Calculated properties

When a Si dangling bond (backed by three O) with added S near the interface of SiO2 on Si0.75Ge0.25(001) strained to Si (3.6 Å into the amorphous SiO2 from interface 2) is calculated with TASK (remark: one site in one model; shallow levels aren't counted; a lower structure may be missing), the stable charge from the valence band maximum to the conduction band minimum of Si0.75Ge0.25 is -1 e.